DFT results

We ran SOGGA on cubic LaYAuZn [F$\bar{4}$3m] and found that its ΔE$_{f}$ is -0.49 eV/atom.

When monoclinic Ti$_{3}$MoGa$_{2}$ [P2/m] is calculated with r2SCAN+SOC, the electronic density of states near the Fermi level (within about 0.4 eV) is 0.507 states/eV per atom.

When ZrNiAuAl [P-3m1] is calculated with EAM (force field), the wavenumber of the lowest-lying optical phonon at the Brillouin zone centre (negative if imaginary) is 65.27 1/cm.

We ran SevenNet-l3i5 (machine-learned potential) on orthorhombic Cd$_{2}$ZrO$_{4}$ [Pbam] and found that its ΔE$_{f}$ is -1.98 eV/atom.

When rhombohedral Cs$_{3}$SbS$_{3}$ [R3m] is calculated with DFT-PBEsol, the ΔE$_{f}$ is -0.97 eV/atom.

When monoclinic CuIn$_{2}$Cl$_{4}$ [C2/m] is calculated with rVV10, the electronic density of states near the Fermi level (within about 0.2 eV) is 0.495 states/eV per atom, the isotropic shear modulus μ (Hill approximation) is 6.74 GPa, the VRH-averaged elastic modulus E is 18.46 GPa and the VRH Poisson's ratio is 0.369.

When monoclinic HfSn$_{3}$S$_{8}$ [P2] is calculated with MS-B86bl, the ΔE$_{f}$ is -0.44 eV/atom.

When monoclinic TeO$_{2}$ [C2] is calculated with DFT-r2SCAN (remark: doubtful: it relaxed to a cell whose proportions differ from the given one's by over 8%), the wavenumber of the lowest-lying optical phonon at the Brillouin zone centre (negative if imaginary) is 106.1 1/cm.